Computed values

formula	space group	system	method	remark	result
3C-silicon carbide	F-43m	Cr substitutional on Si, net magnetization 1 μB (q = +1), 2 μB (q = 0)	HSE06	such values missed their lab check	spectral width of the emission at T = 0 K (e⁻ capture, initial q = +1) 0.42 eV
m-zirconium oxide	-	Cu substitutional on Zr, net magnetization 0 μB (q = -1), 1 μB (q = -2)	HSE06	the spin is unsure; such values missed their lab check	spectral width of the emission at T = 0 K (e⁻ capture, initial q = -1) 0.59 eV